Computed values

Q: What does r²SCAN give for Zr6ON (space group R32)?
A: The formation energy is -1.3 eV per atom.

Task: estimate the r²SCAN result for Li8As2Te (space group Immm).
Answer: formation energy -0.9 eV per atom

Q: What does r2SCAN+rVV10 give for Sb8Te3 (space group R-3m)?
A: The formation energy is -0.1 eV per atom.

Q: What does HSE06 give for Mg7SiN6 (space group Ibam)?
A: The formation energy is -0.8 eV per atom.

Task: estimate the r²SCAN result for Cu2GaBS4 (space group I-4).
Answer: formation energy -0.6 eV per atom

Task: estimate the r2SCAN+U result for NiCrO4·H2O (space group C2/c).
Answer: formation energy -1.4 eV per atom

Task: estimate the HSE06 result for In3Al5O12 (space group Ia-3d).
Answer: formation energy -2.5 eV per atom

Task: estimate the r²SCAN result for titanium monoarsenide (space group P6_3/mmc).
Answer: formation energy -1.1 eV per atom

Q: What does r2SCAN+U give for CuMg30MnO32 (space group P4/mmm)?
A: The formation energy is -2.9 eV per atom.

Task: estimate the r²SCAN result for Ga2Si2O7 (space group C2/c).
Answer: formation energy -2.6 eV per atom

Task: estimate the r2SCANh result for defect chalcopyrite zinc gallium telluride.
Answer: formation energy -0.5 eV per atom

Task: estimate the HSE06 result for scheelite-type sodium neodymium double tungstate (space group I-4).
Answer: formation energy -2.5 eV per atom

Q: What does r2SCANh give for Cu2BeGeS4 (space group I-42m)?
A: The formation energy is -0.6 eV per atom.

Q: What does r2SCAN+rVV10 give for CaY2Ge4O12 (space group P4/nbm)?
A: The formation energy is -2.6 eV per atom.

Q: What does r2SCAN+rVV10 give for HoRh3Ge7 (space group R-3c)?
A: The formation energy is -0.5 eV per atom.

Q: What does r²SCAN give for Sc6TeSe5 (space group C2/m)?
A: The formation energy is -1.7 eV per atom.

Q: What does HSE06+D3 give for PbCu2SiS4 (space group P3_221)?
A: The formation energy is -0.6 eV per atom.

Q: What does r2SCAN+U give for CuB4O7 (space group Cmcm)?
A: The formation energy is -2.3 eV per atom.

Q: What does optB86b-vdW give for Ir3Se8 (space group R-3)?
A: The formation energy is -0.3 eV per atom.

Task: estimate the LDA result for MgB4 (space group Pnma).
Answer: formation energy -0.1 eV per atom
Experimentally, it has a formation enthalpy of -25.1 kcal/mol (298 K, high-temperature equilibrium).

Q: What does r2SCAN+U give for NiAs2O6 (space group P-31m)?
A: The formation energy is -1.4 eV per atom.

Task: estimate the r2SCAN+rVV10 result for antiperovskite Sr3GeO (space group Pnma).
Answer: formation energy -1.6 eV per atom

Q: What does r2SCAN+rVV10 give for PbY2O2 (space group I4/mmm)?
A: The formation energy is -2.8 eV per atom.

Q: What does revTPSS give for Sc2MnCo3 (space group R-3m)?
A: The formation energy is -0.3 eV per atom.

Task: estimate the r²SCAN result for IrBi2 (space group P21/c).
Answer: formation energy -0.1 eV per atom

Q: What does r2SCAN+rVV10 give for Ba2CdS3 (space group Pnma)?
A: The formation energy is -1.9 eV per atom.

Q: What does r²SCAN give for BaZnSn (space group P6_3/mmc)?
A: The formation energy is -0.6 eV per atom.

Q: What does r²SCAN give for MnVO4 (space group Cmcm)?
A: The formation energy is -2.3 eV per atom.

Task: estimate the r²SCAN result for AgCdAlTe3 (space group Cm).
Answer: formation energy -0.5 eV per atom

Q: What does vdW-DF-cx give for HfTeS (space group P3m1)?
A: The formation energy is -1.2 eV per atom.

Q: What does r2SCAN+rVV10 give for NaBaSn2 (space group Pnma)?
A: The formation energy is -0.6 eV per atom.

Task: estimate the r2SCAN+U result for dilithium nickel tetrafluoride (space group Imma).
Answer: formation energy -2.8 eV per atom